Simulation summary

## Ca$_3$MgO$_4$ (P4/mmm)
PBEsol results
volume: 13 Å³/atom

## Pb$_2$HfSnO$_6$ (I4mm)
LDA results
calculated smallest direct gap: 2.614 eV